{"compound": "CdNa2S2", "space_group": "#164", "method": "r2SCAN", "cell volume per atom [Å3/atom]": 21.2}